Computed values

## WSe2 [P63mc]
r2SCAN+D3(BJ) results
energy relative to the trigonal prismatic (2H) structure: 5.07 meV/atom

## PtZnSi [F-43m, no. 216]
PET-MAD-S 1.6 (machine-learned potential) results
energy of formation: -0.5 eV/atom

## In3YSb2Se6 [Cm, no. 8]
PBEsol results
lowest optical phonon at the zone centre (negative if imaginary): 41.74 cm⁻¹

## BeHgGeSe4 [I-4, no. 82]
SevenNet-0 (machine-learned potential) results
volume: 25 Å³/atom

## Ag2Ga2S3Te [C2], +0.75% biaxial strain in the (010) plane
PBEsol results
volume: 23 Å³/atom

## Ta4CoSi [I422, no. 97], -1.6% strain applied along the [110] axis
SG4 results
density of states within about 0.2 eV of the Fermi level: 0.873 states/eV per atom
energy relative to the unstrained cell: 3.935 meV/atom
uniaxial stress, positive in tension: -5.162 GPa

## Ca3W2As6 [I4/mmm]
PBEsol results
density of states within about 0.4 eV of the Fermi level: 0.534 states/eV per atom

## LuCoIrGe2 [I-4m2, no. 119]
HSE06 results
density of states within about 0.2 eV of the Fermi level: 0.224 states/eV per atom
shear modulus (Hill average): 85.51 GPa
Young's modulus (Hill average): 217.5 GPa
elastic constant C11: 254.7 GPa
elastic constant C12: 106.8 GPa
elastic constant C13: 107.5 GPa